Simulation summary

rev-vdW-DF2 run on Me-amd adsorbed on Ru(0001) precovered with 9.8 O per nm², 1.02 nm² cell, Me-amd: N,N'-dimethylacetamidinate finished: shortest bond from adsorbate N to surface Ru = 2.11 Å, longest C-N bond length within the adsorbate = 1.48 Å, C-C bond length within the adsorbate = 1.51 Å